DFT results

crystal  space group  case  theory  remark  principal value of the isotropic elastic dipole tensor, P, for q = +1 and E<sub>F</sub> = E<sub>VBM</sub> (positive = expansive) [eV]
diamond cubic Si  Fd-3m  interstitial Zr, in the lowest form on its migration path  PBEsol  the same calculation in r2SCAN missed its lab check  8.2